Computed values

Formula & Space group & Theory & Remark & ΔH_mix relative to TaNbWS6 (Cm) and TaNbWSe6 (Cm) [meV per atom] \\
\hline
TaNbWSe4S2 & No. 8 & SevenNet-l3i5 (machine-learned potential) & doubtful: it includes the strain energy of another functional's geometry & 4.007 \\